Within HSE06//r2SCAN+rVV10, a Bi monomer on bare InAs(110) (remark: the same calculation in r2SCAN+rVV10 missed its lab check on barriers) is found to have a hopping diffusion barrier in the second easiest direction of 1.031 eV.

Within HSE06//r2SCAN+rVV10, a Mn monomer on bare InP(110) (remark: the same calculation in r2SCAN+rVV10 missed its lab check on barriers; the adatom is metastable, as it's lower once it enters or rearranges the surface; it may sink or react before it hops) is found to have a hopping diffusion barrier in the second easiest direction of 1.033 eV.